{"formula": "AlCuAsBr", "sg": "#24", "xc": "PBE0", "computed smallest direct gap [eV]": 2.916}
{"formula": "GaInS2", "sg": "#187", "case": "on the lattice of InGaSe2", "xc": "PBE+D3(BJ)", "computed smallest direct gap [eV]": 0.582}